Calculated properties

Compound; Space group; Theory; Result
Sc4NiPt3Pd4Zn2Cd2; Fmm2; r2SCAN; "ρ_calc 10.30 g/cc; mean NN distance 2.737 angstrom; a-axis length 8.362 angstrom; cell length b 8.414 angstrom; lattice parameter c 14.71 angstrom; average distance d_avg from Pt to the 12 nearest atoms 2.856 angstrom"
monoclinic MgLi2SiSTe3; Cm; PBEsol; "ρ_calc 3.716 g/cc; mean NN distance 2.397 angstrom; a-axis length 8.311 angstrom; cell length b 8.597 angstrom; lattice parameter c 7.203 angstrom; ∠(a, c) of the conventional cell 123.3 °"
Hf2Ti4SiGeO16; Immm; r2SCAN; "ρ_calc 5.999 g/cc; mean NN distance 1.906 angstrom; a-axis length 6.425 angstrom; cell length b 6.513 angstrom; lattice parameter c 11.97 angstrom; average distance d_avg from Ge to the 6 nearest atoms 1.903 angstrom"
BaHBrCl; Pm; r2SCAN; "ρ_calc 3.887 g/cc; mean NN distance 2.510 angstrom; a-axis length 5.324 angstrom; cell length b 5.373 angstrom; lattice parameter c 7.577 angstrom; ∠(a, c) of the conventional cell 90.77 °"